Crystal, Case, Method, Remark, Lower limit of log10 r_uptake(Mo(110)) − log10 r_uptake(HfO2) at 400 °C, Lower limit of log10 r_uptake(Mo(110)) − log10 r_uptake(HfO2) at 550 °C, "Upper bound of log_10(r_Mo(110)/r_HfO2), r = uptake rate, at 400 °C", "Upper bound of log_10(r_Mo(110)/r_HfO2), r = uptake rate, at 550 °C"
Mo(110) (clean) vs. a-HfO2 (6.7 OH nm⁻²), "initial uptake of MoCl5 after the inhibitor pyridine (100 Pa; a full layer wherever it stays), precursor at 10 Pa", transition-state theory on optB88-vdW//r2SCAN+rVV10 (no better than guessing on published processes), "r2SCAN+rVV10 missed its lab check on sticking probabilities; first steps on ideal surfaces, not a film's selectivity; one patch of a glass that a learned potential made; the limits are for a further step that takes 1 s or no time; this approach missed its lab check on selectivity; uptake on HfO2 may be too high; uptake on Mo(110) may be too high", -6.7, -8.7, 0.0, 0.0